compound; symmetry; case; experiment; functional; remark; result
AlCdAsS; R3m, No. 160; -; -; WC; without LO-TO splitting; highest optical phonon frequency at Γ 407 cm^-1
Pt3Ta; Pm-3m, No. 221; -; -; r2SCAN; without LO-TO splitting; highest optical phonon frequency at Γ 158 cm^-1
rocksalt GaTe; Fm-3m, No. 225; -; GaTe (monoclinic, C2/m): Debye temperature = 158 K; r2SCAN; -; "elastic constant C44 19.74 GPa; Poisson's ratio (Voigt–Reuss–Hill average) 0.312; longitudinal wave velocity of the polycrystalline aggregate 3.595 km/s; polycrystalline shear wave velocity 1.879 km/s; Debye temperature from elastic constants 213.7 K"
Ta2BaAs2O11; R-3m, No. 166; (11-20)-plane biaxial strain: -2.4%; -; PET-MAD-S 1.6 (machine-learned potential); -; atomic volume 15 Å³/atom
Zn2CdSe3; P3m1, No. 156; at p = 1.5 GPa; -; GW (G0W0 from HSE06); -; calculated E_gap 2.3 eV
In6BP4As3; R3m, No. 160; -; -; PET-OMat-S (machine-learned potential); -; "elastic constant C44 26.94 GPa; Poisson's ratio (Voigt–Reuss–Hill average) 0.293; hardness (Vickers, empirical estimate) 4.190 GPa; longitudinal wave velocity of the polycrystalline aggregate 4.419 km/s; polycrystalline shear wave velocity 2.390 km/s; Debye temperature from elastic constants 269.5 K"
Co4AgNb; F-43m, No. 216; -; -; HSE06; -; "electronic DOS in a window of about ±0.4 eV centered on the Fermi energy 0.629 states/eV per atom; spin polarisation of the electronic states near the Fermi level -37.25 %; maximum local spin moment 1.979 μ_B"
ZnCuLiMg; F-43m, No. 216; -; -; WC; -; atomic volume 14 Å³/atom
GaW2C; P6_3/mmc, No. 194; at p = 4.5 GPa; -; r2SCAN; -; "lattice parameter a 3.030 Å; c lattice constant 13.06 Å; crystallographic density Dx 14.37 g/cc; mean nearest-neighbour distance 2.264 Å; shortest C–neighbor distance in the first coordination shell 2.112 Å; distance from carbon to the furthest atom in its first coordination sphere 2.112 Å"
Ga2SiSe; I-42d, No. 122; -; -; PBEsol; without LO-TO splitting; highest optical phonon frequency at Γ 402 cm^-1
BaC2N2Se2; C2/c, No. 15; -; -; GLLB-SC; -; calculated Eg (direct) 5.962 eV
ZnSr2Ba; P4/mmm, No. 123; -; -; MACE-MPA-0 (machine-learned potential); -; "elastic constant C44 10.52 GPa; Poisson's ratio (Voigt–Reuss–Hill average) 0.255; longitudinal wave velocity of the polycrystalline aggregate 2.943 km/s; polycrystalline shear wave velocity 1.688 km/s; Debye temperature from elastic constants 159.1 K"
ZnCdSeTe; P3m1, No. 156; -; -; PBEsol; doubtful: the gap is so narrow that the bands may be crossed or inverted; calculated Eg (direct) 0.036 eV
GaNi2Ta; P4/mmm, No. 123; -; -; AM05; -; calculated E_gap 0.0 eV
Ga2CaSe2Te2; Cccm, No. 66; -; -; PBEsol; -; calculated E_gap 0.9 eV
Nb2WTa2; I4mm, No. 107; -; -; PET-OMat-S (machine-learned potential); -; "elastic constant C44 21.86 GPa; Poisson's ratio (Voigt–Reuss–Hill average) 0.426; longitudinal wave velocity of the polycrystalline aggregate 4.157 km/s; polycrystalline shear wave velocity 1.490 km/s; Debye temperature from elastic constants 193.0 K"
TiZrHfMg3N6; C2, No. 5; -; -; PBEsol; -; atomic volume 11 Å³/atom
Pd2LaBaP2; P-3m1, No. 164; -; -; WC; -; electronic DOS in a window of about ±0.2 eV centered on the Fermi energy 0.264 states/eV per atom
AlGa7Te8; P3m1, No. 156; lattice fixed to that of Ga7AlSe8; -; rVV10; -; electronic DOS in a window of about ±0.4 eV centered on the Fermi energy 0.061 states/eV per atom
CdSn2I4Br2; C2/m; -; -; rVV10; -; "mean I–neighbor distance (3 nearest neighbors) 3.164 Å; mean Br–neighbor distance (3 nearest neighbors) 2.985 Å"
Al4AsSb3; P-4m2, No. 115; uniaxial strain ∥ [100]: +2%; -; r2SCAN; -; "c lattice constant 11.98 Å; crystallographic density Dx 4.056 g/cc; mean nearest-neighbour distance 2.612 Å; shortest Sb–neighbor distance in the first coordination shell 2.656 Å; distance from antimony to the furthest atom in its first coordination sphere 2.675 Å; avg. transverse strain εT -0.500 %"
Al3CuNiCo; Amm2, No. 38; -; -; HSE06; -; atomic volume 12 Å³/atom
Ga3Au2Ca; P6/mmm, No. 191; -; -; PET-MAD-S 1.6 (machine-learned potential); -; atomic volume 19 Å³/atom
CdBeSe2; Pna2_1, No. 33; -; -; OFR2; -; electron band mass 0.18 m0
NbTi3Si2; Cmmm, No. 65; -; -; SevenNet-l3i5 (machine-learned potential); -; wavenumber of the lowest-lying optical phonon at the Brillouin zone centre (negative if imaginary) 133.1 cm^-1
NiLuF6; R-3, No. 148; -; -; PET-OMat-S (machine-learned potential); without LO-TO splitting; highest optical phonon frequency at Γ 643 cm^-1
Ba4Hf3SnO12; P4/mmm; -; -; mBJ; -; electron band mass 0.62 m0
TaPd6Zn; P4/mmm; -; -; HSE06; -; calculated E_gap 0.0 eV
Tl3H2F; I4/mmm, No. 139; -; -; HSE06; doubtful: it relaxed to a cell whose proportions differ from the given one's by over 8%; electron band mass 0.35 m0
Cd3ZnTe3Se; R3m, No. 160; -; -; PBEsol0; -; calculated Eg (direct) 1.997 eV
Sc3MgC; Pm-3m, No. 221; -; -; r2SCAN; -; E_form -0.4 eV/atom
ZnCaBaCs2Se4; Cm, No. 8; -; -; PET-OMAD-S (machine-learned potential); -; atomic volume 35 Å³/atom